DFT results

With HSE06, we obtain for Cs2AgSb (space group Cmcm) a maximum zone-centre phonon frequency ω_max of the modelled cell of 181.5 cm^-1.
Calculations on HfPt2SSe5 (space group P3m1) with rVV10 yield a lowest zone-centre optic mode frequency (negative when imaginary) of 22.22 cm^-1.